Calculated properties

Crystal, Case, Theory, Remark, Result
H-terminated Ge(100)-(2×1) (one H per dimer atom), "etch step (*Ge)2Ge(OH)2 + H2O(g) → (*Ge)Ge(OH)3 + *GeH (H2O breaking the Ge-Ge back bond; once the site has reacted with 1 H2O), 1.28 nm² cell", RPBE//r2SCAN+rVV10, not checked against measurements, adsorption energy before reaction (negative if bound) -0.22 eV; reaction energy (from the separated reactants to the product) 0.68 eV
α-quartz SiO2(10-10) with 7.6 vicinal silanols per nm², "etch step (*O)3Si(OH) + HF(g) → (*O)2SiF(OH) + *OH (HF breaking the Si-O back bond), 1.31 nm² cell", rev-vdW-DF2//r2SCAN+rVV10, not checked against measurements, adsorption energy before reaction (negative if bound) -0.63 eV
(2×1) phase of H-capped Si(001), "reaction GeH3SiH3(g) + H* → GeH3* + SiH4(g) (exchange with a surface group; the molecule's Ge atom gives one of its own H atoms to the leaving group, and takes the surface's) at a surface Si atom, 2.36 nm² cell", HSE06-D3(BJ)//r2SCAN+rVV10, not checked against measurements, "adsorption energy before reaction (negative if bound) -0.53 eV; reaction energy (from the separated reactants to the separated products) -0.39 eV; reaction energy (from the separated reactants to the adsorbed products, before desorption) -0.62 eV; desorption energy of the gaseous product 0.22 eV"